Calculated properties

| Formula | Space group | Functional | Theoretical largest gap near E_F [eV] | Theoretical E_LUMO − E_HOMO [eV] |
|---|---|---|---|---|
| HfFeIrGa | F-43m | hybrid DFT (HSE06) | 1.111 | 1.111 |